## gaseous Ir(EtCp)(CO), name: carbonyl(ethylcyclopentadienyl)iridium
G0W0@ωB97X-D3(BJ)//ωB97X-D3(BJ) results
remark: not checked against measurements; a ground state's spin is unsure
binding energy of the occupied level numbered 13 from the HOMO, degenerate sets counted once: 13.6 eV
binding energy of the occupied level numbered 14 from the HOMO, degenerate sets counted once: 14.0 eV
binding energy of the occupied level numbered 15 from the HOMO, degenerate sets counted once: 14.3 eV
binding energy of the occupied level numbered 16 from the HOMO, degenerate sets counted once: 14.9 eV
binding energy of the occupied level numbered 17 from the HOMO, degenerate sets counted once: 14.9 eV
binding energy of the occupied level numbered 18 from the HOMO, degenerate sets counted once: 15.6 eV

## gaseous Si(SiMe3)F2, name: difluoro(trimethylsilyl)silicon
G0W0@ωB97X-D3(BJ)//ωB97X-D3(BJ) results
remark: not checked against measurements
binding energy of the occupied level numbered 13 from the HOMO, degenerate sets counted once: 15.4 eV
binding energy of the occupied level numbered 14 from the HOMO, degenerate sets counted once: 15.8 eV
binding energy of the occupied level numbered 15 from the HOMO, degenerate sets counted once: 15.8 eV
binding energy of the occupied level numbered 16 from the HOMO, degenerate sets counted once: 16.2 eV
binding energy of the occupied level numbered 17 from the HOMO, degenerate sets counted once: 16.5 eV
binding energy of the occupied level numbered 18 from the HOMO, degenerate sets counted once: 16.7 eV

## gaseous TaCl3(OiPr)2, name: trichlorodiisopropoxotantalum
G0W0@ωB97X-D3(BJ)//ωB97X-D3(BJ) results
remark: not checked against measurements
binding energy of the occupied level numbered 13 from the HOMO, degenerate sets counted once: 13.6 eV
binding energy of the occupied level numbered 14 from the HOMO, degenerate sets counted once: 13.9 eV
binding energy of the occupied level numbered 15 from the HOMO, degenerate sets counted once: 14.0 eV
binding energy of the occupied level numbered 16 from the HOMO, degenerate sets counted once: 14.3 eV
binding energy of the occupied level numbered 17 from the HOMO, degenerate sets counted once: 14.3 eV
binding energy of the occupied level numbered 18 from the HOMO, degenerate sets counted once: 15.5 eV

## gaseous ScCp2(SH), name: bis(cyclopentadienyl)(sulfanyl)scandium
G0W0@ωB97X-D3(BJ)//ωB97X-D3(BJ) results
remark: not checked against measurements
binding energy of the occupied level numbered 13 from the HOMO, degenerate sets counted once: 20.6 eV
binding energy of the occupied level numbered 14 from the HOMO, degenerate sets counted once: 22.6 eV
binding energy of the occupied level numbered 15 from the HOMO, degenerate sets counted once: 27.1 eV
binding energy of the occupied level numbered 16 from the HOMO, degenerate sets counted once: 37.8 eV

## gaseous VCl3(NMe2), name: trichloro(dimethylamido)vanadium
G0W0@ωB97X-D3(BJ)//ωB97X-D3(BJ) results
remark: not checked against measurements
binding energy of the occupied level numbered 13 from the HOMO, degenerate sets counted once: 13.2 eV
binding energy of the occupied level numbered 14 from the HOMO, degenerate sets counted once: 14.3 eV
binding energy of the occupied level numbered 15 from the HOMO, degenerate sets counted once: 14.9 eV
binding energy of the occupied level numbered 16 from the HOMO, degenerate sets counted once: 16.3 eV
binding energy of the occupied level numbered 17 from the HOMO, degenerate sets counted once: 16.6 eV
binding energy of the occupied level numbered 18 from the HOMO, degenerate sets counted once: 16.9 eV

## gaseous OsF6, name: osmium hexafluoride
G0W0@ωB97X-D3(BJ)//ωB97X-D3(BJ) results
remark: not checked against measurements
binding energy of the occupied level numbered 13 from the HOMO, degenerate sets counted once: 37.5 eV
binding energy of the occupied level numbered 14 from the HOMO, degenerate sets counted once: 38.2 eV

## gaseous P(SH)2, name: bis(sulfanyl)phosphorus
G0W0@ωB97X-D3(BJ)//ωB97X-D3(BJ) results
remark: not checked against measurements
binding energy of the occupied level numbered 13 from the HOMO, degenerate sets counted once: 22.9 eV
binding energy of the occupied level numbered 14 from the HOMO, degenerate sets counted once: 24.3 eV

## gaseous Ti(allyl)Cl3, name: (allyl)trichlorotitanium
G0W0@ωB97X-D3(BJ)//ωB97X-D3(BJ) results
remark: not checked against measurements
binding energy of the occupied level numbered 13 from the HOMO, degenerate sets counted once: 22.9 eV
binding energy of the occupied level numbered 14 from the HOMO, degenerate sets counted once: 24.2 eV
binding energy of the occupied level numbered 15 from the HOMO, degenerate sets counted once: 24.6 eV
binding energy of the occupied level numbered 16 from the HOMO, degenerate sets counted once: 26.5 eV

## gaseous PhCN, name: benzonitrile
G0W0@ωB97X-D3(BJ)//ωB97X-D3(BJ) results
binding energy of the occupied level numbered 13 from the HOMO, degenerate sets counted once: 18.7 eV

## gaseous Ni(dmap)2, name: bis(1-dimethylamino-2-propoxo)nickel
G0W0@ωB97X-D3(BJ)//ωB97X-D3(BJ) results
remark: not checked against measurements
binding energy of the occupied level numbered 13 from the HOMO, degenerate sets counted once: 12.4 eV
binding energy of the occupied level numbered 14 from the HOMO, degenerate sets counted once: 12.5 eV
binding energy of the occupied level numbered 15 from the HOMO, degenerate sets counted once: 13.2 eV
binding energy of the occupied level numbered 16 from the HOMO, degenerate sets counted once: 13.9 eV
binding energy of the occupied level numbered 17 from the HOMO, degenerate sets counted once: 14.2 eV
binding energy of the occupied level numbered 18 from the HOMO, degenerate sets counted once: 14.4 eV

## gaseous Si(OMe)3(Me-amd), name: (N,N'-dimethylacetamidinato)trimethoxysilane
G0W0@ωB97X-D3(BJ)//ωB97X-D3(BJ) results
binding energy of the occupied level numbered 13 from the HOMO, degenerate sets counted once: 14.3 eV
binding energy of the occupied level numbered 14 from the HOMO, degenerate sets counted once: 14.7 eV
binding energy of the occupied level numbered 15 from the HOMO, degenerate sets counted once: 14.8 eV
binding energy of the occupied level numbered 16 from the HOMO, degenerate sets counted once: 15.0 eV
binding energy of the occupied level numbered 17 from the HOMO, degenerate sets counted once: 15.3 eV
binding energy of the occupied level numbered 18 from the HOMO, degenerate sets counted once: 15.4 eV

## gaseous SiF3(iPr-amd), name: (N,N'-diisopropylacetamidinato)trifluorosilane
G0W0@ωB97X-D3(BJ)//ωB97X-D3(BJ) results
binding energy of the occupied level numbered 13 from the HOMO, degenerate sets counted once: 14.8 eV
binding energy of the occupied level numbered 14 from the HOMO, degenerate sets counted once: 14.9 eV
binding energy of the occupied level numbered 15 from the HOMO, degenerate sets counted once: 14.9 eV
binding energy of the occupied level numbered 16 from the HOMO, degenerate sets counted once: 15.3 eV
binding energy of the occupied level numbered 17 from the HOMO, degenerate sets counted once: 15.5 eV
binding energy of the occupied level numbered 18 from the HOMO, degenerate sets counted once: 15.6 eV

## gaseous CH2NMe2, name: dimethylaminomethyl radical
G0W0@ωB97X-D3(BJ)//ωB97X-D3(BJ) results
remark: not checked against measurements
binding energy of the occupied level numbered 13 from the HOMO, degenerate sets counted once: 22.7 eV
binding energy of the occupied level numbered 14 from the HOMO, degenerate sets counted once: 23.4 eV
binding energy of the occupied level numbered 15 from the HOMO, degenerate sets counted once: 29.0 eV

## gaseous Y(MeCp)2, name: bis(methylcyclopentadienyl)yttrium
G0W0@ωB97X-D3(BJ)//ωB97X-D3(BJ) results
remark: not checked against measurements
binding energy of the occupied level numbered 13 from the HOMO, degenerate sets counted once: 17.5 eV
binding energy of the occupied level numbered 14 from the HOMO, degenerate sets counted once: 17.9 eV
binding energy of the occupied level numbered 15 from the HOMO, degenerate sets counted once: 21.2 eV
binding energy of the occupied level numbered 16 from the HOMO, degenerate sets counted once: 22.2 eV
binding energy of the occupied level numbered 17 from the HOMO, degenerate sets counted once: 23.7 eV
binding energy of the occupied level numbered 18 from the HOMO, degenerate sets counted once: 26.5 eV

## gaseous PtOBr, name: bromooxoplatinum
G0W0@ωB97X-D3(BJ)//ωB97X-D3(BJ) results
remark: not checked against measurements; a ground state's spin is unsure; spin-contaminated
binding energy of the occupied level numbered 13 from the HOMO, degenerate sets counted once: 14.6 eV
binding energy of the occupied level numbered 14 from the HOMO, degenerate sets counted once: 15.5 eV
binding energy of the occupied level numbered 15 from the HOMO, degenerate sets counted once: 15.8 eV
binding energy of the occupied level numbered 16 from the HOMO, degenerate sets counted once: 16.1 eV
binding energy of the occupied level numbered 17 from the HOMO, degenerate sets counted once: 24.7 eV
binding energy of the occupied level numbered 18 from the HOMO, degenerate sets counted once: 29.1 eV

## gaseous S(OH)(OtBu), name: (tert-butoxo)(hydroxo)sulfur
G0W0@ωB97X-D3(BJ)//ωB97X-D3(BJ) results
remark: not checked against measurements
binding energy of the occupied level numbered 13 from the HOMO, degenerate sets counted once: 21.9 eV
binding energy of the occupied level numbered 14 from the HOMO, degenerate sets counted once: 22.7 eV
binding energy of the occupied level numbered 15 from the HOMO, degenerate sets counted once: 25.6 eV
binding energy of the occupied level numbered 16 from the HOMO, degenerate sets counted once: 31.5 eV
binding energy of the occupied level numbered 17 from the HOMO, degenerate sets counted once: 32.7 eV